slab model of the monoclinic ZrO2 (110) surface (P21/c, free-standing, 8 cation layers), after adsorption of 3 H2O per 39 Å² on each of the two surfaces; PBEsol on r2SCAN+rVV10 geometries (remark: not checked against measurements; sensitive to the arrangement of H); magnitude of the vacuum-level offset between the two faces: 0.01 eV
amorphous TiO2 with 4.1 OH per 100 Å² of surface, reaction O-H* + Ru(PhEt)(Et-chd) → O-Ru(Et-chd)(PhEt·H)* (Ru(PhEt)(Et-chd) = (1-ethyl-1,4-cyclohexadiene)(ethylbenzene)ruthenium), 1.46 nm² supercell; r2SCAN+rVV10 (remark: this method missed its lab check on barriers; a higher saddle may lie on the way; a lower path may exist; crowded by its periodic images; one patch of a glass that a learned potential made; the saddle covers only part of the step); E_TS − E_IS, with the adsorbed state as initial state (IS): 1.28 eV
a 4-atom Cu cluster on α-cristobalite SiO2(101) with 4.9 single silanols per nm², unreacted with the surface; PBEsol (remark: the same calculation in r2SCAN+rVV10 missed its lab check; the flat form isn't level); energy of the heaped or upright form less the flat-lying form: 0.21 eV
the gas-phase dissociative electron attachment e⁻ + In(OMe)3 → In(OMe)2⁻ + OCH3; CCSD(T)//ωB97X-D3(BJ) (remark: not checked against measurements); thermochemical threshold at 0 K: 0.34 eV
TiN(111)/m-HfO2(001)/TiN(111) stack, N atom (bonded to 6 Ti at 2.05 to 2.13 Å; 1.1 Å into the electrode from the electrode's outer plane) in a stack; LAK ΔSCF on r2SCAN geometries (remark: atoms' shifts narrowly missed their lab check; one small model of the interface); N 1s BE (vs. E_F, calibrated to one measured line): 397.48 eV; relative N 1s binding energy (mean line inside the electrode set to zero): 0.48 eV
cubic GaP in F-43m, #216, In substituting for Ga at the (110) antiphase boundary, after in-plane rigid-body translation from the ideal structure, charge state 0, relative to the same site in the bulk; HSE06 on r2SCAN geometries (VASP) (remark: not checked against measurements; the reference site may not be converged); segregation energy at a site with 3 phosphorus and 1 gallium neighbours, 0.9 Å from the fault centre: 0.033 eV; E_site at d = 2.9 Å from the fault center (next to 4 P): -0.084 eV
tBuNHNH2 adsorbed on hydroxylated α-Al2O3(0001), with 15.3 bridging OH per nm², coverage 0.73 per nm², intact; RPBE-D3//r2SCAN+rVV10 (remark: not checked against measurements); E_ads (negative for stable adsorption): -0.90 eV
gas-phase reaction BMe2(NHiPr) → BMe2(NH2) + propene; transition-state theory on r2SCAN-D4//PBE0-D3(BJ) (remark: not checked against measurements); log10(k∞/s⁻¹) at 200 °C: -22.3; log10(k∞/s⁻¹) at 300 °C: -15.9; log10(k∞/s⁻¹) at 400 °C: -11.4
Si(100)-(2×1) slab fully F-capped at the dimers, one F per dimer atom, etch step (*Si)2(*SiF)Si• + PF5(g) → (*Si)2(*SiF)SiF + PF4(g) (the dangling bond taking F from PF5), 1.18 nm² surface cell; r2SCAN+rVV10 (remark: not checked against measurements; its electronic state is in doubt); reaction energy with products still adsorbed, relative to the separated reactants: 0.29 eV
reaction acac* → CH3C(CH)O* + CH3CO* on Si-terminated CoSi2(111), acac: acetylacetonate; r2SCAN+rVV10//rev-vdW-DF2 (remark: not checked against measurements); ΔE_rxn (species adsorbed separately): -0.67 eV
amorphous In-Ga-Zn oxide (In:Ga:Zn = 5:1:6), O atom (bonded to 4 Zn; 3.03 Å from the defect) at interstitial H (charge -1; as H on metal; nearest metals Ga at 1.6 Å, Ga at 2.4 Å, Zn at 2.4 Å, Zn at 2.9 Å and In at 3.2 Å); LAK on r2SCAN geometries (remark: such values missed their lab check; a learned potential made the glass; usually not the lowest form at this charge); ¹⁷O quadrupolar coupling constant C_Q: 4.36 MHz
AlCl3 adsorbed on bare Pd(111), coverage 0.95 per nm², intact; vdW-DF2; shortest Al_ads–Pd_surf bond distance: 2.47 Å
pristine RuAl (110) facet, surface Ru atom (bonded to 6 Al and 4 Ru, and to 3 C of the adsorbate; 0.1 Å above the adsorbate-free surface's top heavy atom) beside reacted hexafluorobutadiene (split into 3 × F (on Al and Ru) and C4F3 (on Al and Ru)), 1.00 nm⁻² coverage; RPBE ΔSCF on r2SCAN+rVV10 geometries (remark: its lab check passed, but had no case like this; other products may be lower); binding energy offset of the ruthenium 3d5/2 photoemission peak from the substrate's own peak: 0.83 eV
CH3O(a) → HCHO(a) + H(a) on the Ru(10-11) facet; harmonic transition-state theory on r2SCAN+rVV10//rev-vdW-DF2 (remark: the same calculation in rev-vdW-DF2 missed its lab check on barriers); log10 of the forward rate coefficient in s⁻¹ at 200 °C: 6.2; log10 of the forward rate coefficient in s⁻¹ at 300 °C: 7.3; log10 of the forward rate coefficient in s⁻¹ at 400 °C: 8.1; log10 of the site-normalized backward rate constant in s⁻¹ at unit coverages, 300 °C: 2.5
CuAl2 in I4/mcm, Sb on Al's site; r2SCAN (remark: not checked against measurements); formation energy relative to the most stable Sb site in the extreme Cu-rich limit, where a native defect has zero formation energy: 0.00 eV; formation energy relative to the most stable Sb site in the extreme Al-rich limit, where a native defect has zero formation energy: 0.00 eV; ΔE_f relative to the most stable Sb site (midpoint chemical potentials): 0.00 eV
monoclinic (P21/c) ZrO2 with Ce on 6.25% of the cation sites, with the dopants filling adjacent cation planes in turn, normal to the polar phase's b axis, stress-free, Zr30Ce2O64 cell; HSE06 on r2SCAN+rVV10 geometries (remark: not checked against measurements); energy of the highest filled state with respect to the polar Pca2_1 phase's, with the anions as the alignment reference: -0.02 eV; conduction band edge relative to that of the polar Pca21 phase, with levels aligned at the anions: 0.06 eV
underdense amorphous InGaZnO4 of density 4.75 g/cm³, In atom (bonded to 5 O at 2.01 to 2.34 Å), pristine structure from quench run 6; r2SCAN (remark: such values missed their lab check, which had only other elements; a learned potential made the glass); indium-115 quadrupolar coupling C_Q: -224 MHz; η (EFG): 0.76
amorphous indium gallium zinc oxide with an atomic ratio of In:Ga:Zn = 4:2:3, Zn atom (bonded to 4 O at 1.92 to 2.15 Å), pristine structure from quench run 4; HSE06 on r2SCAN geometries (remark: such values missed their lab check; a learned potential made the glass); ⁶⁷Zn C_Q: -27.9 MHz
a-SiBCN (8 at.% H, Si28B24N54C8H10 supercell), reaction Si-N + H2O → Si-OH + H-N of one molecule with one Si-N bond, at one 1.81 Å bond picked for a low product, with the attacked Si bonded to 4 N, and the leaving N to 2 B and 1 Si at angles of 98° and 110° to the bond, before the molecule comes; r2SCAN+rVV10 (remark: the glass is a bond-switching model); Bader effective charge of the Si being attacked: 3.07 e; Bader effective charge of the departing N atom: -2.27 e
Sn on the Al site at the Σ3 (112)[1-10] symmetric tilt grain boundary of CsCl-type NiAl, 1.24 at/nm² of solute; RPBE (remark: not checked against measurements); ΔE_seg, most stable site, referenced to the like site in bulk NiAl (negative for binding): -0.31 eV
diamond (C), Cl at a substitutional site (Cl_C), charge 0, spin 3/2, about C2v symmetry, nucleus: C with 4 C at 1.52 to 1.55 Å, 4.58 Å from the atom with the most spin, mean of 2 alike; HSE06 (remark: the ground state is unsure); ¹³C hyperfine tensor eigenvalue with the smallest absolute value: 9.91 MHz; intermediate-magnitude principal value of the ¹³C hyperfine tensor: 9.96 MHz; largest-magnitude principal component of the carbon-13 HFC tensor: 12.7 MHz; core spin-polarisation contribution to the ¹³C Fermi contact term: -0.54 MHz
cubic TiN in Fm-3m, #225, (332) surface plane, N-terminated (111) vicinal, no reconstruction, lowest-energy step termination at mid-range μ in PBEsol, lowest CN = 3 (N), N step excess of −0.67 atoms per period over bulk and terrace contributions; r2SCAN+rVV10 on rescaled PBEsol geometries (remark: not checked against measurements); electron work function: 5.63 eV [measured: TiN (Fm-3m): work function 3.74 eV (approximate value)]
an O vacancy near the interface of amorphous Al2O3 on amorphous SiO2, 0.6 Å into the amorphous Al2O3 from interface 1, total charge 0, reaction: the O vacancy + H2 → 2 H on its cations; RPBE (remark: one path at one site in one model; not checked against measurements); initial-state energy relative to the isolated neutral site and gas-phase H2: 1.13 eV; energy of the transition state with respect to the neutral site plus free H2: 1.71 eV; energy of the reaction-path end point relative to the neutral site and H2 at infinite separation: 0.03 eV
initially bare Si0.5Ge0.5(100), with buckled dimers (p(2×2)), after adsorbing 6.5 HCl per nm², reaction HCl(g) → HCl(surface, split or whole), 1.23 nm² surface cell; rev-vdW-DF2//r2SCAN+rVV10 (remark: r2SCAN+rVV10 missed its lab check on metals; a rebuilt layer, which a real surface needn't reach; one random arrangement of the alloy); average ΔE of reaction over the coverage range from zero to the present coverage: -1.54 eV; mean energy of reaction for raising the coverage from 4.9 per nm² to this value: -0.89 eV